Computed values

r2SCAN+rVV10 gives TaTiGe [P-62m] (remark: doubtful: it includes the strain energy of another functional's geometry) an energy of formation of -0.5 eV/atom. DFT-LDA predicts that Ba3 O2 Te1 [P-3m1] has a mean electron mass of 0.43 m_e. r2SCAN meta-GGA predicts that Ge7 Si4 Sn3 [R3m] has a density of states within about 0.4 eV of the Fermi level of 0.050 states/eV per atom. DFT (PBEsol) gives Ag2 Ga2 Se3 Te1 [C2] an energy of formation of -0.4 eV/atom. EAM (force field) gives Cu1 Pt2 W1 [P4/mmm] (+0.75% isotropic strain within the (100) plane) a lowest optical phonon at the zone centre (negative if imaginary) of 68.47 cm⁻¹. rVV10 gives TiP2O6F2 [P-3m1] an energy of formation of -2.7 eV/atom. DFT (PBEsol) gives Ni1 P1 [Cmcm] (in the MoP lattice) a density of states within about 0.2 eV of the Fermi level of 0.563 states/eV per atom and a mean Fermi velocity of 4.707 10⁵ m/s. optB88-vdW gives P1 Ti1 [Fm-3m] (in the AlP lattice) (remark: without LO-TO splitting) a top optical phonon of 300 cm-1. DFT (PBEsol) predicts that As1 Co1 S1 [Pmn21] (strained +3.6% in shear between [010] and [001]) has a lowest optical phonon at the zone centre (negative if imaginary) of 155.9 cm⁻¹. r2SCAN meta-GGA gives Mn1 Mo2 W1 [Imm2] a volume of 14 Å³/atom. PET-MAD-S 1.6 (machine-learned potential) gives Ba2 F1 N2 [C2/c] an energy of formation of -1.7 eV/atom. rVV10 predicts that N2 O1 [Pnma] has a theoretical smallest direct gap of 5.670 eV. DFT (PBEsol) predicts that Mg2Hg2ZnSe5 [R3m] (remark: doubtful: the gap is so narrow that the bands may be inverted) has a hole mass (harmonic mean over directions) of 0.096 m_e. GW (G₀W₀@HSE06) predicts that Ge1 Hg2 P4 Sn1 [I-4] has a theoretical smallest direct gap of 0.633 eV. SCAN predicts that Al3 Au1 Ca3 Si2 [P-62m] (remark: doubtful) has a density of states within about 0.2 eV of the Fermi level of 0.178 states/eV per atom. r2SCAN meta-GGA gives Ca1 F8 Sr3 [Pm-3m] a density of 4.068 g/cm³, a mean distance to the nearest neighbour of 2.429 Å, a lattice constant a of 5.705 Å, a mean distance from Ca to its 8 nearest neighbours of 2.408 Å and a mean distance from Sr to its 8 nearest neighbours of 2.492 Å. DFT (PBEsol) predicts that Cu2GeS2Se [Imm2] has a density of states within about 0.2 eV of the Fermi level of 0.064 states/eV per atom, a shear modulus (Hill average) of 33.52 GPa, a Young's modulus (Hill average) of 88.38 GPa, a Poisson's ratio (Hill average) of 0.318, a longitudinal speed of sound in a polycrystal of 5.011 km/s and a transverse speed of sound in a polycrystal of 2.587 km/s. PET-OMat-S (machine-learned potential) gives Ca4 N6 Nb1 Ta1 [C2] (remark: without LO-TO splitting) a top optical phonon of 735 cm-1. r2SCAN meta-GGA gives Br1 Cl3 Fr6 H2 [Cm] (+1.5% isotropic strain within the (100) plane) a volume of 44 Å³/atom. DFT (PBEsol) predicts that As2 In4 N1 P1 [R3m] (remark: without LO-TO splitting) has a top optical phonon of 484 cm-1. HSE06 hybrid DFT gives Al1 As2 Ga2 In1 N2 [Pm] an energy of formation of -0.2 eV/atom. DFT (PBEsol) gives Ca1 Co1 H6 Li1 [F-43m] (-2% isotropic strain within the (110) plane) a volume of 8 Å³/atom. PBEsol+SOC gives Co8N [Fm-3m] a density of states within about 0.2 eV of the Fermi level of 1.170 states/eV per atom, a largest spin moment on one atom of 1.888 μB and a largest orbital moment on one atom, in size of 0.099 μB. r2SCAN+D3(BJ) predicts that S2 Sn1 Te2 Zr1 [P3m1] (-1.5% uniaxial strain parallel to [11-20]) (remark: without LO-TO splitting) has a top optical phonon of 306 cm-1. DFT (PBEsol) predicts that S5 Se1 Sr6 [C2/m] (+2.25% isotropic strain within the (001) plane) (remark: without LO-TO splitting) has a top optical phonon of 227 cm-1. HSE06+BSE predicts that cubic double perovskite Ba2ZnWO6 (+2.4% isotropic strain within the (110) plane) has a binding energy of the lowest direct exciton of 0.906 eV and a refractive index at 589 nm with excitons of 2.281. PBEsol+D3(BJ)-ATM predicts that Cs4 Se1 Te1 [P4/mmm] has a mean electron mass of 0.32 m_e. optB88-vdW gives NiAs-type TiAs (4 GPa) a density of states within about 0.2 eV of the Fermi level of 0.822 states/eV per atom and a mean Fermi velocity of 2.908 10⁵ m/s. MACE-MPA-0 (machine-learned potential) gives Mg1 Sn1 Te2 [R-3m] an energy of formation of -0.6 eV/atom. r2SCAN meta-GGA gives TiNbF6 [Fm-3m] (remark: doubtful: the run may have ended in a false, metastable or unconverged electronic or spin state; without LO-TO splitting) a top optical phonon of 516 cm-1. vdW-DF-cx gives K2PdF3Br [Amm2] an energy of formation of -2.0 eV/atom. r2SCAN meta-GGA gives Pd1 Y4 Zn1 [P4/mmm] a density of 5.563 g/cm³, a mean distance to the nearest neighbour of 3.039 Å, a lattice constant a of 3.560 Å, a lattice constant c of 12.42 Å and a mean distance from the Pd site to its 8 nearest neighbours of 3.020 Å.